Simulation summary

Calculations on gaseous NHSiMe3 (name: trimethylsilylaminyl radical) with r²SCAN-D4//ωB97X-D3(BJ) (remark: this method's mean absolute error is over its lab check's limit) yield an adiabatic electron affinity (AEA) of 1.65 eV.
With RPBE//rev-vdW-DF2, we obtain for the reaction Mo((CH3)3CN)2(N(CH3)2)2* → Mo((CH3)3CN)(N(CH3)2)2* + (CH3)3CN* on Mo(110) precovered with 4.6 NH per nm² (1.75 nm² cell) an apparent activation barrier, referenced to the gas-phase reactant of 1.47 eV and a transition-state energy relative to that on the clean surface, both referenced to the gas phase of 1.69 eV.